Calculated properties

- Hf2TiTaN [No. 123]: r2SCAN elastic constant (C11) 296 GPa, elastic constant (C12) 108 GPa, elastic constant (C13) 133 GPa, elastic constant (C33) 267 GPa, elastic constant (C44) 121 GPa, elastic constant (C66) 111 GPa
- YCoIn [No. 12]: r2SCAN elastic constant (C44) 51.5 GPa, elastic constant (C55) 45.3 GPa, elastic constant (C66) 58.1 GPa, elastic constant (C15) 11.6 GPa, elastic constant (C25) 2.0 GPa, elastic constant (C35) -7.4 GPa
- La6Ge2PSe3 [No. 12]: r2SCAN+rVV10 elastic constant (C11) 151 GPa, elastic constant (C12) 24.2 GPa, elastic constant (C13) 27.9 GPa, elastic constant (C22) 122 GPa, elastic constant (C23) 62.1 GPa, elastic constant (C33) 114 GPa
- Pr3CCl5 [No. 15]: r2SCAN+rVV10 elastic constant (C46) 0.4 GPa
- Ca2BiF [P4/nmm]: r2SCAN elastic constant (C11) 81.9 GPa, elastic constant (C12) 35.0 GPa, elastic constant (C13) 19.4 GPa, elastic constant (C33) 119 GPa, elastic constant (C44) 17.7 GPa, elastic constant (C66) 44.5 GPa
- cadmium metavanadate [No. 12]: r2SCAN elastic constant (C44) 51.1 GPa, elastic constant (C55) 30.2 GPa, elastic constant (C66) 20.4 GPa, elastic constant (C15) -22.2 GPa, elastic constant (C25) -4.4 GPa, elastic constant (C35) -24.3 GPa
- Mg2As [No. 139]: r2SCAN elastic constant (C11) 101 GPa, elastic constant (C12) 29.3 GPa, elastic constant (C13) 41.8 GPa, elastic constant (C33) 126 GPa, elastic constant (C44) 35.2 GPa, elastic constant (C66) 42.3 GPa
- La2PtSn2 [No. 12]: r2SCAN elastic constant (C46) 2.0 GPa